Simulation summary

Formula  Symmetry  Case  Functional  Remark  Result  expt.
BaMgIn₂  Fm3̄m  -  PBEsol  -  formation energy per atom -0.31 eV per atom  -
Ba₂Lu₂O₅  P4/mmm  (001) biaxial strain, ε = +3%  PBEsol  -  mean atomic volume 17.4 Å^3/atom  -
InAlBSb₃  Cm  -  HSE06  -  calculated E_gap 0.39 eV  -
MoCu2  P6/mmm  -  rSCAN  -  mean atomic volume 12.8 Å^3/atom  -
MgCd₃Se₄  R3m  in the MgCd₃S₄ lattice  HSE06  -  calculated minimum direct band gap 2.148 eV  -
Sc3NiAu2  P4/mmm  -  optB88-vdW  -  mean atomic volume 18.3 Å^3/atom  -
Sc₂InAlGaN₅  Cm  -  GW (G0W0@HSE06)  -  calculated E_gap 3.32 eV  -
ZrAuZn4  P6/mmm  -  mBEEF  -  DOS within ~0.2 eV of EF 0.383 states/eV per atom  -
ZnHgTe2  Pmn21  at 1 GPa  r2SCAN+SOC  -  mean atomic volume 31.0 Å^3/atom  -
Na₂GeN₂  I4/mmm  (100) biaxial strain, ε = -0.75%  SOGGA  without LO-TO splitting  highest Γ-point phonon frequency 963 1/cm  -
ScAlPAs  R3m  -  MS1  -  formation energy per atom -0.83 eV per atom  -
Hf₂C  Fd3̄m  -  PBEsol  -  Poisson's ratio (Voigt–Reuss–Hill average) 0.266; isotropic aggregate VP 4.623 km s⁻¹; aggregate shear-wave velocity VS 2.610 km s⁻¹; Debye temperature ΘD from the average sound velocity 342.6 K  -
Zn6Te5S  Cm  +2% biaxial strain in the (001) plane  LDA  -  calculated E_gap 0.55 eV  -
NaLiIn2Te4  I-4  +4.5% shear strain between [001] and [100]  HISS  -  calculated E_gap 2.38 eV  -
CuSiAsS  R3m  -  B3PW91  -  calculated E_gap 1.43 eV  -
Ba4SrO5  I4/m  +2.25% shear strain between [110] and [001]  r2SCAN+D4  -  static dielectric constant 49.1  -
Be₅Hf  P6/mmm  -  MS2  -  mean atomic volume 10.0 Å^3/atom  -
B2 RhIn  -  (110) biaxial strain, ε = -1.6%  PBEsol+DMFT  -  highest long-lived on-site d-electron moment in the paramagnetic (PM) phase 0.085 Bohr magnetons; largest instantaneous d-shell moment m_inst 1.138 Bohr magnetons; mass enhancement factor 1.137  -
TiMoGeSi₃  C2  -  MS0  -  mean atomic volume 14.1 Å^3/atom  -
Zr2W3Al  R-3m  -  BEEF-vdW  -  mean atomic volume 18.4 Å^3/atom  -
Zr₄S₂Se₅Te  P3m1  -  rVV10  -  DOS within ~0.4 eV of EF 0.238 states/eV per atom; Hill shear modulus 21.55 GPa; Young's modulus (Voigt–Reuss–Hill average) 53.69 GPa; elastic stiffness c11 103.0 GPa; elastic stiffness c12 23.55 GPa; elastic stiffness c13 12.16 GPa  -
Cu₂ZnCdV₂O₈  C2/m  -  HSE06  doubtful: it includes the strain energy of another functional's geometry  energy of mixing ΔE_mix (reference states: CuCdVO₄ and CuZnVO₄, both in space group Cmcm) 1.527 meV atom⁻¹  -
CuBiO₄  I4̄  -  PBEsol  -  mean atomic volume 13.9 Å^3/atom  -
CaCdOS  P6₃mc  in the CaCdOSe lattice  HSE06  -  calculated minimum direct band gap 2.632 eV  -
BaSe₃ (barium triselenide)  Cmcm  -  r2SCAN  -  hole conductivity effective mass (directional harmonic mean) 0.420 m₀  -
Sb2Ga2PAs3  Pmm2  -  PBEsol  -  DOS within ~0.2 eV of EF 0.486 states/eV per atom  -
SrHfO3  Cmcm  +1.5% biaxial strain in the (001) plane  DD-r2SCANH+SOC  -  calculated E_gap 5.67 eV  unstrained SrHfO3 (cubic perovskite, Pm-3m): band gap 6.1 eV
Bi₂OS₂  P4/nmm  (001) biaxial strain, ε∥ = +3%, ε⊥ = 0  rVV10  -  lowest zone-centre optic mode frequency (negative when imaginary) -87.85 1/cm  -
Y₂VAsO₈  I4̄m2  -  LDA+U  -  calculated E_gap 3.56 eV  -
In₃Ga₂Al₂As₇  I4̄m2  -  r2SCAN  -  hole conductivity effective mass (directional harmonic mean) 0.139 m₀  -
Ca₂ZnO₃  Immm  in the Sr₂ZnO₃ lattice  r2SCAN  -  lowest zone-centre optic mode frequency (negative when imaginary) -169.0 1/cm  -
In4AsP3  Pm-3m  -2% uniaxial strain along [110]  HSE06  -  E(ε) − E(0) 2.382 meV atom⁻¹; longitudinal stress in uniaxial tension (+) or compression (−) -2.000 GPa  -